Simulation summary

DFT-PBEsol predicts that Ca₄Zn in I4/m, tetragonal has a lowest q = 0 optical phonon frequency ν_opt (minus sign if imaginary) of 84.73 cm⁻¹.

DFT (r2SCAN) gives PtS in P42/mmc (-3% biaxial strain in the (100) plane) a lowest q = 0 optical phonon frequency ν_opt (minus sign if imaginary) of 108.3 cm⁻¹.

PET-OMat-S (machine-learned potential) predicts that half-Heusler ScPdSb has a lowest q = 0 optical phonon frequency ν_opt (minus sign if imaginary) of 160.5 cm⁻¹.

hybrid DFT (HSE06) gives TaNiAl2 in P4/mmm a lowest q = 0 optical phonon frequency ν_opt (minus sign if imaginary) of 127.7 cm⁻¹.

hybrid DFT (HSE06) predicts that ZnHfN2 in R-3m has a lowest q = 0 optical phonon frequency ν_opt (minus sign if imaginary) of 67.28 cm⁻¹.

PET-OMat-S (machine-learned potential) predicts that NaLiZnSnSe₄ in Pc, monoclinic has a lowest q = 0 optical phonon frequency ν_opt (minus sign if imaginary) of 37.64 cm⁻¹.

DFT-PBEsol predicts that ScAu₂AgGa₂ in P3̄m1, trigonal has a lowest q = 0 optical phonon frequency ν_opt (minus sign if imaginary) of 33.81 cm⁻¹.

DFT (r2SCAN) gives 2H-ZnSe (-0.5% uniaxial strain along [11-20]) a lowest q = 0 optical phonon frequency ν_opt (minus sign if imaginary) of 54.41 cm⁻¹, a direction-averaged optical dielectric constant of 6.298 and a long-wavelength index of refraction (isotropic average) of 2.510. Measurements on unstrained ZnSe (F-43m) find a refractive index of 2.4 (at 2500 nm). Measurements on unstrained ZnSe (cubic, F-43m) find an electronic permittivity of 5.9.

EAM (force field) gives W₇Cu in C2/m, monoclinic a lowest q = 0 optical phonon frequency ν_opt (minus sign if imaginary) of 113.3 cm⁻¹.

hybrid DFT (HSE06) predicts that HfZr₂N₂ in Immm, orthorhombic has a lowest q = 0 optical phonon frequency ν_opt (minus sign if imaginary) of 125.5 cm⁻¹.

DFT-PBEsol gives K₂MgGeS₄ in I4̄2m, tetragonal a lowest q = 0 optical phonon frequency ν_opt (minus sign if imaginary) of 90.05 cm⁻¹, a direction-averaged optical dielectric constant of 4.536, a long-wavelength index of refraction (isotropic average) of 2.130 and an optical birefringence (extraordinary minus ordinary) of 0.136.

DFT-PBEsol gives WMoRhRu in Pmmm, orthorhombic a lowest q = 0 optical phonon frequency ν_opt (minus sign if imaginary) of 108.8 cm⁻¹, an electron-phonon coupling strength λ of 0.522 and a mean free path of electrons at 300 K of 7.639 nm.

DFT (r2SCAN) predicts that NbRu₂ in Immm, orthorhombic has a lowest q = 0 optical phonon frequency ν_opt (minus sign if imaginary) of 109.8 cm⁻¹.

hybrid DFT (HSE06) predicts that ordered Ba₀.₅Sr₀.₅SeO₄ in R3̄, rhombohedral has a lowest q = 0 optical phonon frequency ν_opt (minus sign if imaginary) of 40.05 cm⁻¹.

DFT (r2SCAN) predicts that Zr₂CoSi₂ in Immm, orthorhombic has a lowest q = 0 optical phonon frequency ν_opt (minus sign if imaginary) of 157.5 cm⁻¹.

DFT-PBEsol predicts that HfPt₂Ge₃ in Pm, monoclinic has a lowest q = 0 optical phonon frequency ν_opt (minus sign if imaginary) of 60.96 cm⁻¹.